Calculated properties

| Crystal | System | Functional | Remark | Energy change per molecule on reaction of the gas with the uncoated surface (negative if energy is released) [eV] |
|---|---|---|---|---|
| (111) face of bare iridium | ordered monolayer of the amine C10H6F17N (R-NH2 → RNH2*, R = 1H,1H,2H,2H-perfluorodecyl), 3.14 molecules per nm², 2 per cell | BEEF-vdW on rev-vdW-DF2 geometries | not checked against measurements; a thicker slab probably binds a little more strongly | -1.65 |